Q: What does r2SCAN+rVV10 give for ZrPtGe(001) with a hafnium nitride (100) overlayer?
A: The separation work is 2.61 J m⁻², the shortest interatomic distance across the interface is 2.14 Å and the junction contact potential is -2.49 eV.

Q: What does r2SCAN+rVV10 give for Pnma Ru4Si3(001) on Pmc21 AlGaN2(010) [wurtzite (10-10)] (remark: this method failed a lab check: work of separation)?
A: The separation work is 2.62 J m⁻².

Q: What does r2SCAN+rVV10 give for R-3 MnTiO3(0001) on F-43m CdTe(111)B?
A: The separation work is 0.766 J m⁻², the shortest interatomic distance across the interface is 2.25 Å and the interfacial dipole energy is -0.0800 eV.

Task: estimate the r2SCAN+rVV10 result for Na4OI2(001) with a rubidium chloride (100) overlayer.
Answer: separation work 0.287 J m⁻², shortest interatomic distance across the interface 3.21 Å and interfacial dipole energy -0.854 eV

Q: What does r2SCAN+rVV10 give for Sr-terminated strontium zirconate (101) covered by platinum(001) (remark: this method failed a lab check: a work of adhesion's change between two substrates)?
A: The ideal work of separation (W_sep) is 1.54 J m⁻², the Wad (capped at 2γ_metal) is 1.54 J m⁻² and the Young's contact angle is 113 degrees.

Q: What does r2SCAN+rVV10 give for barium zirconate (100) with a potassium zinc fluoride (100) overlayer?
A: The separation work is 2.42 J m⁻², the shortest interatomic distance across the interface is 1.91 Å and the interfacial dipole energy is 1.61 eV.

Q: What does r2SCAN+rVV10 give for hexagonal copper aluminum oxide (10-10) with a calcium fluoride (110) overlayer?
A: The separation work is 0.836 J m⁻², the shortest interatomic distance across the interface is 1.91 Å and the interfacial dipole energy is -2.59 eV.

Q: What does r2SCAN+rVV10 give for tantalum hemicarbide (0001) with a niobium diselenide (0001) overlayer?
A: The separation work is 2.52 J m⁻², the shortest interatomic distance across the interface is 2.56 Å and the junction contact potential is 0.774 eV.

Task: estimate the r2SCAN+rVV10 result for titanium trialuminide (001) with a diiridium phosphide (100) overlayer.
Answer: separation work 6.77 J m⁻², shortest interatomic distance across the interface 2.60 Å and junction contact potential 0.954 eV

Task: estimate the r2SCAN+rVV10 result for LaMg2(110) with a titanium nitride (100) overlayer.
Answer: separation work 1.57 J m⁻², shortest interatomic distance across the interface 2.06 Å and junction contact potential -0.809 eV

Q: What does r2SCAN+rVV10 give for cubic zirconia(110) with a potassium tantalate (110) overlayer?
A: The separation work is 1.79 J m⁻², the shortest interatomic distance across the interface is 1.91 Å and the interfacial dipole energy is 0.732 eV.

Task: estimate the r2SCAN+rVV10 result for copper dialuminide (110) with a BaNb4O6(001) overlayer.
Answer: separation work 1.39 J m⁻², shortest interatomic distance across the interface 1.82 Å and junction contact potential -3.44 eV